Compound; Theory; Remark; Energy change per atom on transferring metal from its unstrained bulk to monolayer 1 (negative when it wets) [eV]; Energy change per atom on transferring metal from its unstrained bulk to monolayer 2 [eV]; Energy change per atom on transferring metal from its unstrained bulk to monolayer 3 [eV]; Δγ = (E_ML/sub − E_sub − N E_bulk)/A [J/m²]; Average energy per atom to desorb the whole first monolayer as free atoms [eV]; Energy cost per atom of placing the first monolayer in the second layer, with the substrate's top layer above it [eV]
coherent epitaxial Os film on V(100); r2SCAN+rVV10; "this method missed its lab check on wetting; the slab's magnetism may be an artefact"; -0.37; 1.14; 0.39; -0.67; 8.93; -0.68